With PET-OMAD-S (machine-learned potential), we obtain for TaNbPb2S4 (P-6m2) (1 + 1 superlattice) a maximum zone-centre phonon frequency ω_max of the modelled cell of 411.1 cm-1.
Calculations on Co3 Mo2 Pt3 (P-4m2, no. 115) with SevenNet-l3i5 (machine-learned potential) yield a maximum zone-centre phonon frequency ω_max of the modelled cell of 198.2 cm-1.